First-principles data

At the HSE06 level, manganese incorporated on the cadmium sublattice (MnCd) in cadmium carbodiimide [R-3m] (Mn doping level: 6.25%) shows a calculated width of the largest electronic gap close to E_F of 3.355 eV, a calculated energy of the lowest unoccupied state relative to the highest occupied state of 3.355 eV, a total magnetic moment per cell of 5 μ_B and a max. atomic spin moment m_s of 4.495 μ_B.